DFT results

## beta-N₄Si₃, P–P defect pair (P_Si–P_Si), charge -1, spin 1/2, about C1 symmetry, nucleus: Si with 4 N at 1.72 to 1.74 Å, 2.59 Å from the atom with the most spin
HSE06 results
remark: this charge is never the stable one; the isotropic part lacks core polarization
principal ²⁹Si hyperfine value (smallest in size): -9.54 MHz
principal ²⁹Si hyperfine value (middle in size): -10.4 MHz
principal ²⁹Si hyperfine value (largest in size): -16.2 MHz

## diamond cubic Si (Fd3̄m), substitutional Ag (Ag_Si), charge -1, spin 1, about C3v symmetry, nucleus: Si with 4 Si at 2.36 Å, 5.94 Å from the atom with the most spin, mean of 6 alike
HSE06 results
remark: the ground state is unsure; the isotropic part lacks core polarization
principal ²⁹Si hyperfine value (smallest in size): -10.8 MHz
principal ²⁹Si hyperfine value (middle in size): -11.2 MHz
principal ²⁹Si hyperfine value (largest in size): -17.5 MHz

## sinoite (N₂OSi₂), Ti substituting for Si (Ti_Si), charge -1, spin 1/2, about C1 symmetry, nucleus: Si with 1 O at 1.64 Å and 3 N at 1.67 to 1.74 Å, 3.09 Å from the atom with the most spin
HSE06 results
remark: the isotropic part lacks core polarization
principal ²⁹Si hyperfine value (smallest in size): -31.4 MHz
principal ²⁹Si hyperfine value (middle in size): -31.9 MHz
principal ²⁹Si hyperfine value (largest in size): -36.7 MHz

## quartz (O₂Si) (P3₂21), H–F defect pair (Hᵢ–F_O), charge +1, spin 1/2, about C1 symmetry, nucleus: Si with 3 O at 1.57 to 1.59 Å and 1 F at 1.79 Å, 1.98 Å from the atom with the most spin
HSE06 results
remark: this charge is never the stable one; the isotropic part lacks core polarization
principal ²⁹Si hyperfine value (smallest in size): 16.8 MHz
principal ²⁹Si hyperfine value (middle in size): 25.7 MHz
principal ²⁹Si hyperfine value (largest in size): 25.9 MHz

## zinc-blende Si₀.₅Ge₀.₅, H–vacancy defect pair (Hᵢ–v_Si), an ordered alloy, charge -2, spin 1/2, about Cs symmetry, nucleus: Si with 4 Ge at 2.40 Å, 6.22 Å from the atom with the most spin, mean of 2 alike
HSE06 results
remark: the isotropic part lacks core polarization
principal ²⁹Si hyperfine value (smallest in size): -5.34 MHz
principal ²⁹Si hyperfine value (middle in size): -5.63 MHz
principal ²⁹Si hyperfine value (largest in size): -8.44 MHz

## 4H-CSi, interstitial H (Hᵢ), 4H polytype, charge 0, spin 1/2, about C3v symmetry, nucleus: Si with 4 C at 1.88 to 1.89 Å, 3.95 Å from the atom with the most spin, mean of 3 alike
HSE06 results
remark: this charge is never the stable one; the isotropic part lacks core polarization
principal ²⁹Si hyperfine value (smallest in size): -25.8 MHz
principal ²⁹Si hyperfine value (middle in size): -26.0 MHz
principal ²⁹Si hyperfine value (largest in size): -36.2 MHz

## GaInO₄Zn (P2/m), F–Si defect pair (Fᵢ–Si_Ga), Ga and Zn ordered in rows, charge +1, spin 1/2, about C1 symmetry, nucleus: Si with 4 O at 1.64 to 1.68 Å, part of the defect, 4.23 Å from the atom with the most spin
HSE06 results
remark: a lower, rearranged state exists; the isotropic part lacks core polarization
principal ²⁹Si hyperfine value (smallest in size): 0.00 MHz
principal ²⁹Si hyperfine value (middle in size): 0.41 MHz
principal ²⁹Si hyperfine value (largest in size): 0.50 MHz